- Hf$_2$Ge (P$\bar{6}$2m): PBEsol DOS within ~0.4 eV of E$_F$ 0.536 states/eV per atom
- Sc$_3$RhNi$_2$Si$_3$ (Amm2): PET-OMat-S (machine-learned potential) VRH shear modulus G 72.45 GPa, aggregate Young's modulus Y (VRH) 184.6 GPa, highest Gamma-point phonon wavenumber of the calculated cell 375.9 cm-1, VRH Poisson's ratio 0.274, polycrystalline longitudinal sound velocity 6.603 km s⁻¹, S-wave velocity of the polycrystalline material 3.684 km s⁻¹
- hexagonal YSi$_2$: N12 DOS within ~0.4 eV of E$_F$ 0.531 states/eV per atom
- WSnS$_2$Se$_2$, Te$_{\mathrm{Se}}$ (2-fold site) in a sheet, 8.33% Te: LDA (remark: doubtful) work function 5.86 eV
- FePd$_4$ (I4/m): MACE-MPA-0 (machine-learned potential) formation energy per atom -0.09 eV/atom
- TiSn$_2$S$_2$Se$_4$ (C2/m), free-standing 2D crystal, 2 layers: r2SCAN+D3(BJ) cleavage energy 0.33 J m-2
- RhCo2Ni3Al6 (P4mm), Ge substituting for Al (site 4 of 6), 1 in 24: PBEsol DOS within ~0.4 eV of E$_F$ 0.458 states/eV per atom, spin polarisation near the Fermi level 2.27 %, largest local spin magnetic moment μ$_{spin}$ 0.120 μB
- NaPrTiO4 (P4/nmm): PBEsol a-axis length 3.711 Å, unit-cell edge length c 12.90 Å; vs expt.: a = 3.769, c = 12.94 Å